Calculations on Ra2AuO3 (Immm) with r2SCAN+SOC yield a volume of 20 Å³/atom.
With MACE-MPA-0 (machine-learned potential), we obtain for Ga2AuIrLa (P4/nmm) a volume of 21 Å³/atom.